Calculated properties

According to GGA-PBEsol, Na2CaBe2F8 in R-3m has a ΔHf of -3.2 eV/atom.

At the HSE level, cubic In₆Ga₂N in Fm3̄m shows a ΔHf of 0.3 eV/atom.

According to r²SCAN, trigonal NbTi₂Si₃C₆ in P3m1 has a ΔHf of -0.1 eV/atom.

According to vdW-DF, monoclinic CsSnH in P2₁/m has a ΔHf of -0.4 eV/atom.

According to r²SCAN, rhombohedral In₃Sc₂P₅ in R3̄m has a ΔHf of -0.6 eV/atom.

According to SevenNet-0 (machine-learned potential), cubic SnFe₃ in Pm3̄m has a ΔHf of 0.0 eV/atom.

According to r²SCAN, Co2Al5 in R-3m (spins ferromagnetic) (remark: doubtful: it includes the strain energy of another functional's geometry) has a ΔHf of -0.1 eV/atom. In the lab, Co2Al5 (hexagonal, P63/mmc) shows a formation enthalpy of -70 kcal/mol.

At the HSE level, Y4Te3S4 in C2/m shows a ΔHf of -1.9 eV/atom.

According to BLYP, orthorhombic MgZn₃Se₃Te in Amm2 has a ΔHf of -0.9 eV/atom.

At the SOGGA11 level, tetragonal Ta₄RhIn in I422 shows a ΔHf of 0.1 eV/atom.

According to r2SCAN+SOC, TaRh in Pmma has a ΔHf of -0.5 eV/atom.

According to GGA-PBEsol, monoclinic BiSb₃Se₆ in C2/c has a ΔHf of -0.1 eV/atom.